Calculated properties

## a-InGaZnO (In:Ga:Zn = 4:1:1), Ga atom (bonded to 4 O; 3.73 Å from the defect) at interstitial H (charge +1; as a hydroxyl; nearest metals Zn at 2.2 Å, Zn at 2.3 Å, In at 2.7 Å, In at 2.7 Å and In at 2.8 Å)
r2SCAN meta-GGA results
remark: not checked against measurements; a learned potential made the glass; includes a lasting rearrangement of the glass; without the cell's charged background, about 0.2 eV higher per unit of positive charge; with the core hole its sign may differ
initial-state Ga 1s binding-energy shift (relative to its element's mean in the defect-free film): 0.14 eV
initial-state Ga 1s binding-energy shift (relative to the same atom without the defect): 0.16 eV

## monoclinic HfO2 (P21/c), Ru on Hf's site, charge +2, spin 1, about C1 symmetry, nucleus: O with 1 Ru at 2.02 Å and 3 Hf at 2.19 to 2.31 Å, 2.02 Å from the atom with the most spin
HSE06 hybrid DFT results
isotropic ¹⁷O hyperfine coupling a: -2.93 MHz
axial ¹⁷O hyperfine coupling b (A∥ = a + 2b): 4.48 MHz
quadrupole coupling eQVzz/h of ¹⁷O: -6.86 MHz
field-gradient asymmetry η: 0.18
net spin on the atom (in its Voronoi cell): 0.045 electrons
net s spin on the atom (in its PAW sphere): 0.001 electrons

## wurtzite GaN (P63mc), Si on Ga's site next to a vacancy of Ga, charge -2, atom: Si with 4 N at 1.69 to 1.81 Å, part of the defect
r2SCAN ΔSCF results
remark: such values missed their lab check; the frozen core may make Si's shifts 10 to 20% too large
core-level Si 2p binding-energy shift (relative to Si on Ga's site at charge +1): -1.47 eV
initial-state part of the Si 2p shift (relative to Si on Ga's site at charge +1): -1.49 eV
final-state (screening) part of the Si 2p shift (relative to Si on Ga's site at charge +1): 0.02 eV

## clean Cu(111) surface, reaction Ru(EtCp)2 → Ru(EtCp)* + EtCp* (Ru(EtCp)2 = bis(ethylcyclopentadienyl)ruthenium) at a full inhibitor layer of pyridine (bound by pyridine → C5H4N* + ½ H2; 4.7 per nm²), surface cell area 1.48 nm², p = 10 Pa
transition-state theory on optB88-vdW//r2SCAN+rVV10 results
remark: not checked against measurements; a surface atom is drawn up, over an unknown barrier; from a constrained structure, not a true saddle; the final products' energy is unknown; with estimated vibrations
log10 of the net rate per site in s⁻¹, ignoring competing reactions (150 °C): -38.1
log10 of the net rate per site in s⁻¹, ignoring competing reactions (250 °C): -31.0
log10 of the net rate per site in s⁻¹, ignoring competing reactions (350 °C): -26.1

## one zinc atom on an unsupported GaS monolayer with one sulfur vacancy on the upper side, at the saddle point for penetration through the sheet
r2SCAN+rVV10 results
deformation energy of the sheet: 2.15 eV

## a-Ga-Zn-O (cation ratio Ga:Zn = 1:2), H atom (neighbours Zn at 1.85 Å (which has 4 O), Zn at 1.86 Å (4 O); nearest O at 2.37 and 2.47 Å) with the most spin in its sphere at interstitial H (charge 0; as H on metal; nearest metals Zn at 1.9 Å, Zn at 1.9 Å, Zn at 2.8 Å, Ga at 2.9 Å and Ga at 3.4 Å)
HSE06 on r2SCAN geometries results
remark: a learned potential made the glass; the structure isn't a minimum in HSE06; this form is never the stable one in HSE06
isotropic ¹H hyperfine coupling: 999 MHz
principal ¹H hyperfine value (smallest in size): 997 MHz
principal ¹H hyperfine value (middle in size): 999 MHz
principal ¹H hyperfine value (largest in size): 1003 MHz

## cyclic C(CHC)CH(O)CHCHCHCH adsorbed on the Ru(10-11) surface
rev-vdW-DF2 results
remark: this method missed its lab check
formation energy (against CH4(g), H2O(g) and H2(g)): 6.19 eV

## amorphous InGaZnO4 surface at a coverage of 6.9 OH per nm², surface Ga atom (bonded to 4 O, and to O of the adsorbate; 2.4 Å below the adsorbate-free surface's top heavy atom) beside intact adsorbed HCOOH, θ = 0.86 nm⁻²
HSE06 ΔSCF on r2SCAN+rVV10 geometries results
remark: its lab check passed, but had no case like this; one small patch, and a learned potential made the glass; the surface is metastable, as it has a lower form; its calibration, in a metal, may not carry over
core-level Ga 2p3/2 binding energy (from the vacuum level of the adsorbate-free surface, calibrated to one measured line): 1122.51 eV

## the gas-phase dissociation CuHF⁻ → CuH⁻ + F
ωB97M-V//ωB97X-D3(BJ) results
remark: not checked against measurements
dissociation energy at 0 K: 5.98 eV

## CH3CCC(CH3)O on the Co/Si-terminated (110) surface of CoSi2
rev-vdW-DF2 results
shortest bond from adsorbate C to surface Si: 1.88 Å
shortest bond from adsorbate C to surface Co: 1.95 Å
shortest bond from adsorbate O to surface Si: 1.75 Å
longest C-C bond length within the adsorbate: 1.51 Å
C-O bond length within the adsorbate: 1.37 Å

## V_O in amorphous In-Ga-Zn-O (In:Ga:Zn = 5:1:6 at. ratio), model 7 (162 atoms/cell)
HISS results
remark: a learned potential made the glass; not checked against measurements; the highest saddle's energy is only estimated; corrected for the glass's own relaxation
long-range migration barrier from the deepest site (charge +2): 1.36 eV

## sublimation 1/3 Sn3(Me)6S3(s) → SnC2H6S(g), molecular crystal, SG P21/c, 8 f.u./primitive cell
rev-vdW-DF2 results
remark: this method missed its lab check on differences between like compounds; this functional's sublimation energies depend on the pseudopotentials
static sublimation energy (no vibrations): 205.8 kJ/mol
sublimation enthalpy at 298 K (estimated as the static energy minus 2RT): 200.9 kJ/mol

## Al,Nb co-doped antipolar orthorhombic Pbca ZrO2 with 12.5% Al and 12.5% Nb on the cation sites, stress-free, Zr24Al4Nb4O64 SQS supercell, one configuration
DFT-LDA results
remark: not checked against measurements
shortest edge of the pseudocubic cell: 4.916 Å
middle edge of the pseudocubic cell: 4.981 Å
longest edge of the pseudocubic cell: 5.146 Å

## (01-12)-oriented InF3 surface, reaction In* + 3 F* + TMEDA(g) → In vacancy + InF3(TMEDA)(g) (TMEDA = tetramethylethylenediamine) at a top In atom (originally bonded to 6 F), in-plane supercell area: 1.17 nm2
r2SCAN+rVV10 results
remark: not checked against measurements
overall reaction energy per atom removed: 2.53 eV

## Cu2O(100) with 5.6 bridging OH/nm² (model of native copper oxide), reaction Ru(PhEt)(Et-chd) → Ru(PhEt)* + Et-chd (Ru(PhEt)(Et-chd) = (1-ethyl-1,4-cyclohexadiene)(ethylbenzene)ruthenium), 1.43 nm² periodic slab model
r2SCAN+rVV10 results
Bader charge of the reacting O atom at the transition state: -1.18 e
Bader charge of the reacting Ru atom at the transition state: 0.46 e

## gas-phase dissociation AlH3(py) → AlH3 + pyridine, py: pyridine
r2SCAN-D4//ωB97X-D3(BJ) results
remark: not checked against measurements
bond dissociation energy at 0 K: 1.32 eV

## gas-phase ion-pair formation e⁻ + Hhfac → CF3C(OH)CC(O)CF3⁺ (rearranged) + H⁻ + e⁻, parent molecule: hexafluoroacetylacetone (enol)
ωB97M-V//ωB97X-D3(BJ) results
remark: not checked against measurements
thermochemical threshold energy at 0 K: 13.74 eV

## clean AlN(10-10) surface, C atom (bonded to 2 H and C, and to N of the surface) of intact adsorbed C2H4, θ = 1.08 nm⁻²
r2SCAN ΔSCF on r2SCAN+rVV10 geometries results
remark: its lab check passed, but had no case like this
core-level C 1s binding energy (from the vacuum level of the adsorbate-free surface, calibrated to one measured line): 290.05 eV

## gas-phase dissociative electron attachment e⁻ + HfCp2(NH2) → HfCp(NH2) + Cp⁻
ωB97M-V//ωB97X-D3(BJ) results
remark: not checked against measurements; spin-contaminated
thermochemical threshold energy at 0 K: 2.84 eV

## clean Mo(110) surface, C atom (bonded to H and 2 C, and to 3 Mo of the surface; one of 2 alike) of intact adsorbed (benzene)(1,3-cyclohexadiene)ruthenium, θ = 0.89 nm⁻²
r2SCAN on r2SCAN+rVV10 geometries results
remark: partly dissociated, with a bond stretched by over 18%
Bader charge of C (ground state): -0.37 e
Bader charge of C (with the core hole, counting its charge): -1.19 e
adsorbate's gain of Bader electrons with the core hole (which overstates the charge transfer): 0.81
range of the initial-state C 1s shifts over the like atoms (highest less lowest): 0.31 eV

## the reaction CH3OH* → CH3O* + H* on Si-terminated Mo5Si3(110)
harmonic transition-state theory on r2SCAN+rVV10//rev-vdW-DF2 results
remark: the same calculation in rev-vdW-DF2 missed its lab check on barriers
log10 of the forward rate constant in s⁻¹ (200 °C): 9.1
log10 of the forward rate constant in s⁻¹ (300 °C): 9.7
log10 of the forward rate constant in s⁻¹ (400 °C): 10.2
log10 of the backward rate constant in s⁻¹ (300 °C, per site at unit coverages): -1.1
log10 of the reaction probability per collision from the gas (300 °C): -0.8

## zinc-blende ZnSe (F-43m), Cr on Zn's site
r2SCAN meta-GGA results
local moment on the Cr atom (charge 0, in its PAW sphere): 3.37 μB
local moment on the Cr atom (charge -1, in its PAW sphere): 3.73 μB

## InMe3 adsorbed on Si(100)-(2×1), with one H on each dimer atom, associative (non-dissociative) adsorption at 0.85 nm⁻²
CCSD(T)-corrected RPA+rSE//r2SCAN+rVV10 results
remark: not checked against measurements; at best metastable, as a reacted form is lower in r2SCAN+rVV10
adsorption energy (negative if bound): -0.49 eV

## transition-state structure for S diffusing into the Ir(111) slab, S coverage 1.7 atoms/nm², between the most stable subsurface sites at depths of up to 2.15 Å and 2.15–4.3 Å
rev-vdW-DF2 results
remark: the saddle leads to a state with a displaced host atom
largest displacement of a host atom: 2.84 Å
strain energy of the host lattice: 6.99 eV